First-principles data

At the r2SCAN meta-GGA level, hexagonal PbTa3S6 [No. 193] shows a magnetic moment of 0.00 μB per atom.